Compound, Space group, Case, Method, Remark, Result
BiSb3Se4Cl4, Cm, -, HSE06+D3(BJ), -, m_e* 0.35 m0
L12 Ni3Ge, Pm-3m, -, DFT-PBEsol, -, average volume per atom 11 Å³ per atom
GaBaP2O8, P-3, "Ge at the P position (Ge(P)), on 1 of 6 sublattice sites", PET-OMat-S (machine-learned potential), -, energy of substitution 5.3 eV
Mg6SSe5, C2/m, "Sb at the S position (Sb(S)), on 1 of 4 sublattice sites", DFT (r2SCAN), -, net μ_spin per cell 1 Bohr magnetons; largest local spin magnetic moment μ_spin 0.346 Bohr magnetons
Co2IrSc4(10-11) surface, R-3m, film thickness 11.2 Å, DFT-PBEsol, -, N(E) within ~0.2 eV of E_F 0.776 states/eV per atom
CaSb2O4, C2/m, "neutral Li interstitial, 28-atom cell", PBEsol+D3(BJ), -, net μ_spin per cell 0.999 Bohr magnetons; largest local spin magnetic moment μ_spin 0.235 Bohr magnetons
GeSbF5, P1, "Sn at the Sb position (Sn(Sb)) (site 2 of 2), on 1 of 4 sublattice sites", rVV10, -, cell parameter a 5.855 Å; b 6.033 Å; lattice constant c 7.129 Å; average distance from the dopant site to its 5 nearest neighbors 2.171 Å; per-atom volume change ΔV/V_0 -1.321 %
CoRu2(11-20) surface, P-6m2, film thickness 5.3 Å, BLYP, doubtful: it includes the strain energy of another functional's geometry, surface energy 2.4 J/m^2
Ni3Co3FeMn, C2/m, -, DFT (LDA), doubtful: it includes the strain energy of another functional's geometry, ΔE_f 0.0 eV/atom
Pd2Nb(110) surface, I4/mmm, film thickness 11.8 Å, DFT-PBEsol, -, workfunction 4.8 eV
Nb4AgCu3O12, P1, -, DFT (r2SCAN), -, average volume per atom 11 Å³ per atom
Pb2AlTi5(101) surface, I4/mcm, film thickness 6.9 Å, DFT (r2SCAN), -, workfunction 3.7 eV
V2AlTiC4(010) surface, C2/m, film thickness 7.4 Å, DFT (LDA), doubtful: it includes the strain energy of another functional's geometry, surface energy 3.6 J/m^2
GaFe5(110) surface, C2/m, film thickness 10.4 Å, HISS, -, N(E) within ~0.2 eV of E_F 0.267 states/eV per atom; spin polarization near E_F 2.24 %; largest local spin magnetic moment μ_spin 3.157 Bohr magnetons
LuSeO3F, P21/m, "Br substituting for O (3-fold site), 1 in 12", DFT-PBEsol, "doubtful: differences from other cells or methods may come from unequal k-meshes, smearings or other settings", largest local spin magnetic moment μ_spin 0.195 Bohr magnetons
RuLaNAs, P4/nmm, -, DFT-PBEsol, -, N(E) within ~0.2 eV of E_F 0.448 states/eV per atom; Voigt–Reuss–Hill shear modulus 75.36 GPa; modulus of elasticity (Hill average) 194.5 GPa; C11 224.6 GPa; C12 98.86 GPa; C13 114.2 GPa